monazite-type LaAsO4
functional: DFT-HSE06
calculated band gap: 6.39 eV

ZnTe:Li,S ([Li] = 10^17.35 cm⁻³, [S] = 10^19.5 cm⁻³) grown at 1000 °C with anion share 1
functional: VASP (PBEsol)
log10 of the holes per cm³: 19.50
log10 of the compensating charge per cm³: 15.19
supersaturation: -0.320 eV

Sr2CuNiN2 (strontium copper nickel nitride) (Pmmm, No. 47), (001)-oriented surface, NSP calculation
functional: DFT-r2SCAN
surface energy: 1.19 J/m²

Cs2LiTbCl6 (cesium lithium terbium chloride) (Fm-3m, No. 225)
functional: r2SCAN+rVV10
volume: 28.1 Å³ per atom

spinel CdAl2O4
functional: DFT-r2SCAN
density: 5.21 g/cm³
energy above competing phases: 28 meV/atom
cohesive energy: 5.50 eV/atom

(0001) ThN2H2 surface (P-3m1, No. 164)
functional: r2SCAN+rVV10
surface energy: 0.19 J/m²

Rb3K5Nb8N16 (rubidium potassium niobium nitride) (P-1, No. 2), substitutional zirconium impurity at the niobium site (ZrNb)
functional: the study of a defect (r2SCAN, along one configuration coordinate)
defect's Huang-Rhys factor: 2.9

Rh4Ge5 (rhodium germanide) (P-4c2, No. 116), hydrogen at an interstitial site (H_i)
functional: DFT-r2SCAN
binding energy of one added H atom: -0.51 eV
volume that one added H atom takes up: 2.4 Å³
change of the cell's net moment with one H atom added: 0.00 μB

Ba2Rh5B4 (barium rhodium boride) (C2/m, No. 12)
functional: DFT-r2SCAN
volume: 16.6 Å³ per atom

Sr-V-Al compound SrV2Al20 (Fd-3m, No. 227)
functional: DFT-r2SCAN
density: 3.18 g/cm³
energy above competing phases: 4 meV/atom
cohesive energy: 3.78 eV/atom
states at Fermi level: 0.31 per eV per atom

YNi4As2 (yttrium nickel arsenide) (P4_2/mnm, No. 136)
functional: DFT-r2SCAN
volume: 13.9 Å³ per atom

Rb5H4Cl (P4/m, No. 83)
functional: DFT-HSE06
calculated least direct gap: 4.50 eV

KVO3·H2O (P2_1, No. 4)
functional: DFT-r2SCAN
volume: 12.8 Å³ per atom

MgAu2S2 (magnesium gold sulfide) (P4_12_12, No. 92), substitutional phosphorus impurity at the sulfur site (PS)
functional: r2SCAN, against HSE06's band edges
dopant's acceptor level above the valence-band top: 0.75 eV
defect's deepest level, from the nearer band edge: 0.75 eV

Ir6Sn3B2Sb2 (P-62m, No. 189), hydrogen at an interstitial site (H_i)
functional: DFT-r2SCAN
binding energy of one added H atom: -0.09 eV
volume that one added H atom takes up: 10.2 Å³
change of the cell's net moment with one H atom added: 0.00 μB

a hole in corundum In2O3 at strains of +2% and 0%
functional: HSE with exact exchange tuned to Koopmans' condition for each design
self-trapping energy: 0.480 eV
hopping barrier: 0.155 eV
optical depth: 1.71 eV
energy left once the hole has gone: 0.000 eV

CdBr (cadmium bromide) (I4/mmm, No. 139)
functional: r2SCAN+rVV10
volume: 27.9 Å³ per atom

Ta2N3 (tantalum nitride) (P-4m2, No. 115), neutral nitrogen vacancy defect (VN)
functional: DFT-r2SCAN
change of the net moment by a vacancy: 0.00 μB

Na3LiMo2O8 (sodium lithium molybdenum oxide) (R-3m, No. 166)
functional: DFT-r2SCAN
net magnetic moment: 0.00 μB per atom

Mg5Cu3Sb5 (magnesium copper antimonide) (I-4m2, No. 119)
functional: DFT-r2SCAN
calculated band gap: 0.00 eV

Cs2YbI2Br2 (I4/mmm, No. 139)
functional: r2SCAN+rVV10
net magnetic moment: 0.00 μB per atom

diamond (C), doped with 10^20.35 cm⁻³ B and 10^15.4 cm⁻³ N, grown at 1700 °C with 10^−1 bar of hydrogen, annealed at 700 °C
functional: our DFT code (r2SCAN)
remark: hydrogen from H2 or its compound with the anion, whichever gives it the lower chemical potential
log10 of the holes per cm³: 20.35
log10 of the compensating charge per cm³: 12.08
supersaturation: 0.0559 eV

CuI:Li ([Li] = 10^16.5 cm⁻³, growth temperature 350 °C, anion share 0.4)
functional: VASP (PBEsol with hybrid band edges)
log10 of the holes per cm³: 18.59
log10 of the compensating charge per cm³: 18.43
log10 of the solubility per cm³: 21.43
supersaturation: -0.610 eV

TaWSi4 (tantalum tungsten silicide) (P6_222, No. 180), compare: mixture
functional: RPBE against the same mixture
energy in RPBE above the mixture of its competing phases: 36 meV per atom